amorphous Al2O3-doped Ta2O5 (18 mol% Al2O3) | r2SCAN+rVV10 (remark: a learned potential made the glass) | specific heat capacity in the harmonic approximation at 500 K: 0.378 J g⁻¹ K⁻¹ | specific heat capacity in the harmonic approximation at 600 K: 0.393 J g⁻¹ K⁻¹
amorphous Si18Ge13Se47Te22 | r2SCAN with HSE06's shift (remark: a learned potential made the glass; this method failed a lab check: Tauc gap, between like materials) | calculated optical gap E_opt from Tauc extrapolation: 1.145 eV
a-Si0.49Y0.3Al0.21O1.31N0.29 | r2SCAN+rVV10 (remark: a learned potential made the glass; this method failed its lab check; its conductivities tend to be low) | kAF (T = 600 K): 1.04 W/m-K
amorphous Sb59Si8Te28Se5 | r2SCAN+rVV10 (remark: a learned potential made the glass; this method failed its lab check; its conductivities tend to be low) | kAF (T = 100 K): 0.138 W/m-K | kAF (T = 150 K): 0.143 W/m-K | kAF (T = 200 K): 0.145 W/m-K | kAF (T = 250 K): 0.146 W/m-K | kAF (T = 400 K): 0.147 W/m-K | kAF (T = 500 K): 0.147 W/m-K
a-O66.67Zr33.33, I on the O site, site average | HSE (remark: this method failed its lab check; a learned potential made the glass; the carrier often lies away from the defect) | ε(0/+1) − Ev: 4.46 eV | Ec − ε(0/+1): 0.75 eV | ε(-1/0) − Ev: 4.47 eV | Ec − ε(-1/0): 0.74 eV | ε(-1/+1) − Ev: 4.47 eV | Ec − ε(-1/+1): 0.74 eV
a-ZrO2-Ta2O5-HfO2 (molar ratio 62.7:18.3:18.9) | r2SCAN with HSE06's shift (remark: a learned potential made the glass) | calculated optical gap E_opt from Tauc extrapolation: 4.822 eV | refractive index n at λ = 633 nm: 2.174
Mo51W49 metallic glass | r²SCAN (remark: a learned potential made the glass; some cells are partly ordered; this method failed its lab check) | total thermal conductivity (T = 100 K): 2.63 W/m-K | total thermal conductivity (T = 150 K): 3.77 W/m-K | total thermal conductivity (T = 200 K): 4.86 W/m-K | total thermal conductivity (T = 250 K): 5.94 W/m-K | total thermal conductivity (T = 400 K): 9.20 W/m-K | total thermal conductivity (T = 500 K): 11.4 W/m-K
amorphous Si3N4, interstitial B | HSE (remark: this method missed its lab check in oxides; a learned potential made the glass; often inside a band) | site-to-site standard deviation of the vertical transition level (+2 → +3) relative to the valence band maximum: 0.41 eV